First-principles data

## PbSi4C7 (P-6)
GFN1-xTB (tight binding) results
conduction-band effective mass: 0.21 m₀

## In2TeP (Imma)
r²SCAN+D3(BJ) results
a: 6.959 Å
cell parameter along the b axis: 7.111 Å
unit-cell edge length c: 8.674 Å
ρ_calc: 6.007 g/cm³
average nearest-neighbor distance: 2.758 Å
shortest bond length from P to its first coordination sphere: 2.688 Å

## InAlO3 (I4/mcm)
vdW-DF-cx results
remark: doubtful
mh* (harmonic average over directions): 2.387 m₀

## Pb2ZrTaO6 (Fm-3m), using the Pb2TaTiO6 cell parameters
DFT-PBEsol results
average nearest-neighbor distance: 2.135 Å
average distance from the Zr site to its 6 nearest neighbors: 2.032 Å